First-principles data

DFT-LDA gives gadolinium-doped ZrO<sub>2</sub> in the polar Pca2_1 phase, Gd on 6.25% of cation sites with compensating V_O on 1.56% of O sites (epitaxially strained to the (001) plane of the polar phase at -1% biaxial strain, in its own lowest-energy orientation, single Zr<sub>30</sub>Gd<sub>2</sub>O<sub>63</sub> SQS) (remark: not checked against measurements) an energy relative to the polar Pca21 film of 0.0 meV per formula unit.

PBE0-D3(BJ)/SMD//B3LYP-D4 gives the Ge–Cl bond-breaking reaction of Ge(OH)<sub>3</sub>-Cl with H<sub>3</sub>PO<sub>4</sub> in water (plus 3 explicit H2O, etchant conc. 1 M, proceeding associatively) (remark: this method missed its lab check; the change with temperature is unreliable) a log10 of the Eyring rate per bond in s⁻¹ (80 °C, 1 mol/L of etchant) of 7.5 and a log10 of the Eyring rate per bond in s⁻¹ (160 °C, 1 mol/L of etchant) of 6.5.

rev-vdW-DF2 gives the reaction HF* → F* + H* on Al-terminated θ-CuAl2(001) precovered with 10.9 F per nm² (1.46 nm² cell) (remark: this method missed its lab check on clean surfaces' barriers; the surface itself rearranges; the layer has a lower arrangement that the search missed; the barrier may be too high, as the path starts above the reactants' lowest state; counts from the reactant's rearranged layer; the top may be too high, as its layer is in a higher form than the reactant's; the search may have missed a lower arrangement of the layer; may include a further rebuilding of the surface; the saddle is mainly another motion than the bond's breaking) a reverse activation barrier from the separately adsorbed products of 2.81 eV.

transition-state theory on rev-vdW-DF2//r²SCAN+rVV10 (no better than guessing on published processes) gives the initial uptake of bis(cyclopentadienyl)dihydridomolybdenum after the inhibitor acetylacetone (enol) (100 Pa; a full layer wherever it stays) on bare TiN(100) vs. amorphous SiO<sub>2</sub> (4.1 OH nm⁻²) (P<sub>prec</sub> = 10 Pa) (remark: this method missed its lab check on sticking probabilities; first steps on ideal surfaces, not a film's selectivity; one patch of a glass that a learned potential made; the slab has a lower form; this approach missed its lab check on selectivity; uptake on SiO2 may be too high; uptake on TiN(100) may be too low) a log10 of the uptake rate on TiN(100) over that on SiO2 (350 °C) of -38.1.

r²SCAN+rVV10 predicts that the reaction RuEt(CO)2* + H2 → RuH(CO)2* + C2H6 on methylated amorphous SiO2 (a model of SiOCH), with 2.8 Si-CH3 and 1.4 OH per nm², carrying the product of O-H* + RuCpEt(CO)2 → O-RuEt(CO)2* + CpH (simulation cell cross-section 1.45 nm²) (remark: one patch of a glass that a learned potential made; the slab may have a lower form) has a length of the new Ru-H bond in the product of 1.54 Å.

r²SCAN+rVV10//rev-vdW-DF2 predicts that adsorbed Rh atoms on the Si-terminated RhSi(011) facet, MnP prototype, axis order b < a < c (cell cross-section 1.58 nm^2) (remark: not checked against measurements; the surface itself rearranges) has a mean formation energy per adsorbate (12.6 per nm², against Rh(s)) of 0.34 eV, a mean formation energy per adsorbate (17.7 per nm², against Rh(s)) of 0.33 eV and a mean formation energy per adsorbate (20.2 per nm², against Rh(s)) of 0.34 eV.

HSE06 on r²SCAN geometries gives interstitial Si at the Si core of the basal 90° Shockley partial in SiC [P6<sub>3</sub>mc] (4H polytype, Burgers vector 1/3⟨1-100⟩, line along ⟨11-20⟩, glide plane (0001), core structure: glide set, with the double-period reconstruction, one defect per 12.3 Å of line) (remark: the same calculation in r2SCAN missed its lab check in Si) a binding energy to the dislocation (positive if they attract, Fermi level at mid-gap, charge +1 at the core and +2 in the bulk) of 4.11 eV, a binding energy to the dislocation (positive if they attract, charge +2) of 3.83 eV and a binding energy to the dislocation (positive if they attract, charge 0) of 4.91 eV.

harmonic transition-state theory on optB88-vdW//rev-vdW-DF2 predicts that *CH<sub>3</sub>NC(CH<sub>3</sub>)NCH → *CH<sub>3</sub>NC(CH<sub>3</sub>)NC + *H over Ni(111) (remark: the same calculation in rev-vdW-DF2 missed its lab check on barriers) has a log10 of the forward rate constant in s⁻¹ (200 °C) of 9.0, a log10 of the forward rate constant in s⁻¹ (300 °C) of 9.8, a log10 of the forward rate constant in s⁻¹ (400 °C) of 10.3 and a log10 of the backward rate constant in s⁻¹ (300 °C, per site at unit coverages) of 5.7.

transition-state theory on r²SCAN+rVV10 predicts that the reaction [C6H5N]H* + Ru(EtCp)2 → [C6H5N]Ru(EtCp)* + EtCpH (Ru(EtCp)2 = bis(ethylcyclopentadienyl)ruthenium) at a full inhibitor layer of aniline (bound by aniline + OH* → C6H6N* + H2O; 2.7 per nm²) on amorphous TiO2 with 4.1 OH per nm² (1.46 nm² cell, gas at 10 Pa) (remark: not checked against measurements; an unconfirmed saddle; one patch of a glass that a learned potential made; with estimated vibrations) has a Arrhenius activation energy of the reaction from the adsorbed state (250 °C) of 2.42 eV, a log10 of the prefactor of the reaction from the adsorbed state in s⁻¹ (250 °C) of 12.7, a log10 of the rate constant of the reaction from the adsorbed state in s⁻¹ (250 °C) of -10.6, a log10 of the reverse rate constant in s⁻¹ (250 °C) of 5.1 and a log10 of the reaction probability per collision (250 °C) of -19.3.

r²SCAN + T-matrix and Boltzmann transport predicts that S<sub>Si</sub> in Si (1 × 10²⁰ cm⁻³ defects in the +1 charge state, 1 unpaired electron each, excluding scattering by free carriers) (remark: this method missed its lab check on dopants that give free carriers; leaves out scattering by the defect's spin or reorientation) has a lattice thermal conductivity at 200 K of 83.0 W/(m K), a lattice thermal conductivity at 400 K of 49.3 W/(m K) and a lattice thermal conductivity at 600 K of 36.0 W/(m K).

r²SCAN+rVV10 gives wurtzite Al<sub>0.75</sub>Sc<sub>0.25</sub>N with 16.7% Y on the cation sublattice (fully relaxed, one Al<sub>28</sub>Sc<sub>12</sub>Y<sub>8</sub>N<sub>48</sub> SQS, lowest unconstrained polarization switching pathway found for 48 f.u.) (remark: not checked against measurements) a switching barrier of 46.4 meV per formula unit.

r²SCAN+rVV10 predicts that oxygen-deficient ferroelectric o-phase HfO<sub>2</sub> (Pca2_1), uncompensated, O-site vacancy fraction 3.12% (stress-free conditions, Hf<sub>32</sub>O<sub>62</sub> computational cell, 32 formula units reversing polarization by the lowest-barrier unconstrained path located) has a volume per cation site (at the transition state) of 32.68 Å³ and a calculated band gap (at the transition state) of 1.68 eV.

r²SCAN with half a core hole gives the mean spectrum of 8 random O atoms in amorphous In-Zn oxide (In:Zn = 1:3) (defect-free, quenched sample 1, 1 eV broadening, energy scale calibrated to ZnO's measured peak) (remark: not checked against measurements; a learned potential made the glass) a peak cross-section of the O K-edge absorption (1st of 2 peaks) of 0.93 Mb and a peak cross-section of the O K-edge absorption (2nd of 2 peaks) of 0.91 Mb.

ωB97X-D3(BJ) predicts that gaseous BiS⁻ (triplet, anion of: bismuth monosulfide) has a zero-point energy of 0.026 eV and a harmonic wavenumber of 412 cm-1.

r²SCAN+rVV10 predicts that the reaction Hf-N + HF → Hf-F + H-N of one molecule with one Hf-N bond in Hf<sub>2</sub>Si<sub>2</sub>O<sub>5</sub>N<sub>2</sub> in the amorphous state (at one 2.22 Å bond picked as typical, with the attacked Hf bonded to 3 O and 4 N, and the leaving N to 4 Hf at angles of 94°, 112° and 113° to the bond, before the molecule comes) (remark: a learned potential made the glass) has a Bader charge of the attacked Hf of 2.52 e and a Bader charge of the leaving N of -1.71 e.

r²SCAN+rVV10 gives a free-standing (110) film of 7 cation layers cut from zinc blende (F-43m) ZnO (indexed on a 4.5 × 4.5 × 4.5 Å cell, bare) (remark: not checked against measurements) a surface stress along the cell's 3.21 Å edge (positive if tensile) of -1.48 N/m, a surface stress perpendicular to the cell's 3.21 Å edge (positive if tensile) of -0.10 N/m and a magnitude of the shear surface stress along the cell's 3.21 Å edge of 0.00 N/m.